At the PBEsol level, S diffusion along the Σ11 [1-10] symmetric tilt boundary with a (113) boundary plane in fcc Ag (remark: the same calculation in r2SCAN missed its lab check) shows an energy difference between substitutional S and the most stable state of S there of 0.00 eV, a relative stability of the S_Ag–V_Ag pair (energy above the most stable S state there) of 0.62 eV and a relative stability of the S interstitial/interstitialcy (energy above the lowest-energy S state there) of 0.61 eV.